Simulation summary

DFT (r2SCAN) predicts that CdHg₃MgTe₆Zn (space group P1, triclinic) (remark: doubtful: it includes the strain energy of another functional's geometry) has a ΔE_mix vs. Cm Cd₂Hg₃ZnTe₆ and Cm Mg₂Hg₃ZnTe₆ of 0.438 meV/atom.